Calculated properties

Formula  Space group  System  Functional  Remark  Result
gold aluminum oxide (Au3AlO4)  P-1  -  r2SCAN  -  incompressibility 142 GPa
barium rhodium niobium oxide (Ba2RhNbO6)  Fm-3m  -  r2SCAN  -  G-modulus 99 GPa; E-modulus 250 GPa
isokite (CaMg(PO4)F)  -  -  HSE06  -  calculated lowest direct bandgap 7.69 eV
Au3SbSe4  C2/c  no spin  r2SCAN+rVV10  -  density ρ 8.76 g/cm3; cohesion energy 3.25 eV atom⁻¹
barium osmium carbide (Ba2OsC2)  P4_122  -  r2SCAN  -  density ρ 6.65 g/cm3; energy above the convex hull of competing phases 65 meV per atom; cohesion energy 5.51 eV atom⁻¹; DOS(E_F) 0.27 per eV per atom
lanthanum boride (La3B2)  C2/m  -  r2SCAN  the magnetic order is undecided  net spin moment 0.00 μB per atom
strontium calcium silicide (SrCaSi)  Pnma  -  r2SCAN  -  formation energy -0.49 eV atom⁻¹
sodium molybdenum nitride (Na3MoN3)  Cc  -  r2SCAN  -  density ρ 3.18 g/cm3; cohesion energy 3.83 eV atom⁻¹